First-principles data

formula & space group & functional & average distance between Sc and its 8 nearest neighbours [Å] & average distance between Zr and its 8 nearest neighbours [Å] \\
\hline
Y4ZrSc3P4 & C2/m & r2SCAN & 2.841 & 2.841 \\
Y4Zr3ScP4 & C2/m & r2SCAN & 2.845 & 2.842 \\